Computed values

| crystal | space group | system | method | remark | result |
|---|---|---|---|---|---|
| cobalt aluminum silicide (Co$_2$AlSi$_2$) | No. 164 | (0001) slab, Si termination above Co | r2SCAN | - | outer atoms move out from slab middle (Si) -0.07 Å |
| Ti$_2$Ag$_2$P$_2$S$_{11}$(1 0 1) surface | No. 62 | 2 S termination above AgS$_3$, from the bulk band edges | r2SCAN+rVV10 | - | ionization energy 5.75 eV |
| BaH$_2$TeO$_2$F$_4$(1 0 0) surface | No. 31 | H termination above OF, from the bulk band edges | HSE06 | - | ionization energy 7.92 eV |
| europium silicide (EuSi$_6$) | No. 63 | (0 0 1) slab, Eu termination above Si | r2SCAN | - | work function 2.20 eV |
| Rb$_2$CdSe$_2$O$_6$ | No. 166 | Rb vacancy, at the chemical potential limit most favorable to the defect | r2SCAN with HSE06 band edges | further charges may be stable | formation energy with Fermi level in mid gap -0.38 eV |
| LaPdIn | P-62m | (11-21) surface, ending in half a plane of PdIn over La and, on the other side, ending in half a plane of PdIn over 2 Pd | r2SCAN | - | mean surface energy 1.02 J/m²; mean tensile surface stress averaged over directions 0.9 N/m |
| zinc monoarsenide (ZnAs) | No. 61 | Ge substitutional on As | DD-RSH-CAM | - | transition level above valence band (0/-1) 0.00 eV; transition level below conduction band (0/-1) 0.86 eV |
| type-I clathrate Ba$_4$Si$_{23}$ | - | isolated P solute atom | r2SCAN | it replaces Si; with a chemical potential of 0.0 eV for the replaced atom | heat of solution from its element -0.29 eV |